Computed values

Cd3Zn2Te3Se2 [Cm]
functional: GAM
computed band gap: 0.47 eV

ordered In0.4Ga0.6N [Imm2], neutral point defect Ga_{In}, periodic cell with 30 atoms
functional: HSE06
mean radial shift ⟨Δr⟩ of the defect's first neighbours (negative if inward): -0.150 Å
max. displacement of host atoms: 0.161 Å

MnGdGe2O7 [Cmme], neutral point defect Gd_{Mn}, periodic cell with 44 atoms
functional: PBEsol
mean radial shift ⟨Δr⟩ of the defect's first neighbours (negative if inward): 0.268 Å
max. displacement of host atoms: 0.288 Å

TlCrVI6 [P312], (11-20) surface, 14.2 Å film
functional: PBEsol
magnetic moment: 0.67 μB per atom

Sn2PdPt3La2 [P3m1]
functional: r²SCAN+SOC
computed band gap: 0.00 eV

AuRh2Y4, (10-11)-oriented film, roughly 12 angstroms thick, using the ordered phase's crystallographic axes, outermost yttrium atoms replaced by lanthanum
functional: HSE06
vacuum work function: 2.51 eV

AlCrSe3 [P2_1/m]
functional: r²SCAN+rVV10
mean spacing of neighbouring layers: 10.08 Å

Al3Cu2 [P-3m1]
functional: HISS
mean density of states in a window of roughly ±0.2 eV centred on EF: 0.181 states/eV per atom

NaK3OBr2 [I4mm]
functional: MACE-MPA-0 (machine-learned potential)
maximum zone-centre vibrational frequency of the computational cell: 337.3 cm-1

Al2Ni, (100)-oriented film, t_film ≈ 13 Å, surface ∥ parent {111}_cubic, outermost Al → In
functional: LDA
computed band gap: 0.00 eV

Tl2O6BrCl [R3m]
functional: r2SCAN
mean electronic dielectric constant ε∞: 3.406
mean long-wavelength refractive index: 1.845
double refraction (ne − no): -0.157

Sn4SbAs2 [I-42m]
functional: PET-OMat-S (machine-learned potential)
lowest Γ-point phonon frequency excluding acoustic modes (imaginary reported as negative): 25.35 cm-1

palmierite-type V2Ba3O8, point defect Ru_{V}, 1/8 substitution
functional: r2SCAN
total magnetization of the cell: 1 μ_B
maximum site-projected spin moment: 0.475 μ_B

Ga4N2PAs (010) surface [Cm], 8.8 Å thick
functional: LDA
EA: 4.68 eV

Ga2Pt9Ta [P4/mmm], neutral point defect N_{i}, periodic cell with 24 atoms
functional: r²SCAN+SOC
mean density of states in a window of roughly ±0.4 eV centred on EF: 0.417 states/eV per atom

Hf6B3N2 [C2/m]
functional: r2SCAN
density ρ: 12.15 g/cc
average distance from each atom to its closest neighbor: 2.288 Å
lattice parameter along the a axis: 5.773 Å
unit-cell parameter c: 5.704 Å
β angle of the conventional unit cell: 109.6 °
average distance from Hf to its 5 nearest neighbors: 2.332 Å

NiNaO2 (010) surface [Pmmn], 11.3 Å thick
functional: HSE06
mean density of states in a window of roughly ±0.2 eV centred on EF: 0.207 states/eV per atom

ordered Sn0.1Ge0.1Si0.8 [Cm]
functional: PET-MAD-S 1.6 (machine-learned potential)
Debye temperature from elastic wave velocities: 462.7 K

Al6Ni3Co2Ru (100) surface [P2/m], 6.0 Å thick
functional: HSE06
remark: doubtful: it includes the strain energy of another functional's geometry
surface energy σ: 1.94 J/m2

Cu3Ag (100) surface [P4/nmm], 4.1 Å thick
functional: PBEsol
remark: doubtful
vacuum work function: 4.35 eV

ZnRh9Nb2 [P4/mmm], neutral point defect v_{Rh} (site 1 of 4), periodic cell with 48 atoms
functional: r2SCAN
mean radial shift ⟨Δr⟩ of the defect's first neighbours (negative if inward): -0.013 Å
max. displacement of host atoms: 0.024 Å

Ni7Pt2Co2 [C2/m]
functional: r2SCAN
formation energy: -0.05 eV/atom

Zr2CN [P3m1], neutral point defect v_{C} (site 3 of 3), 36-atom cell, μi = μi(pure element)
functional: MS-B86bl
remark: doubtful: it includes the strain energy of another functional's geometry
formation energy: 1.30 eV

B2 InRh, point defect Si_{Rh}, 1/16 substitution
functional: PBEsol
substitutional energy: 2.41 eV

AlGa2P3 (010) surface [Cc], 17.3 Å thick
functional: HSE06
computed band gap: 1.80 eV

Co3Si2Ge2 [Cm]
functional: HSE06
mean density of states in a window of roughly ±0.4 eV centred on EF: 0.450 states/eV per atom

α-Li2IrO3 [C2/m], (010) surface, 12.6 Å film
functional: LDA
EA: 5.23 eV

Al7NiTi4 (001) surface [Immm], 12.0 Å thick
functional: r2SCAN
vacuum work function: 4.27 eV

Ni2B [I4/mcm], point defect Cl_{B}, 1/8 substitution
functional: r2SCAN
substitutional energy: 4.20 eV

InPd2Zr, (110)-oriented film, roughly 7 Å in thickness, outermost In sites occupied by Al
functional: LDA
remark: doubtful
mean density of states in a window of roughly ±0.2 eV centred on EF: 0.680 states/eV per atom

CuAgLa (100) surface [C2/m], 8.1 Å thick
functional: r2SCAN
vacuum work function: 2.59 eV

MnCsF4 [P4/n], point defect Zn_{Mn}, 1/4 substitution
functional: TM
remark: doubtful: it includes the strain energy of another functional's geometry
substitutional energy: 1.21 eV